First-principles data

According to MACE-MPA-0+D3(BJ) (machine-learned potential), Li9NTe3 (space group Pm-3m, No. 221) (remark: without LO-TO splitting) has an ω_max(Γ) of 479 cm^-1.
According to BEEF-vdW, Cs3Rb2CuBiSb (space group R3m, No. 160) (at a pressure of 6 GPa) has an electron effective mass of 0.48 m_0.